According to r2SCAN on r2SCAN+rVV10 geometries, Nb-doped 2H-MoSe<sub>2</sub> (P63/mmc, 12.5% of Mo sites substituted, 2.0×10²¹ cm⁻³) (bulk layered crystal, periodic array of neutral dopants, at the undoped r2SCAN+rVV10 lattice, no spin-orbit coupling) (remark: the same calculation in HSE06 missed its lab check; the sampled k-points may miss some valleys) has a m*<sub>opt</sub> (holes) of 1.00 m₀ and a Drude plasma frequency of 1.67 eV.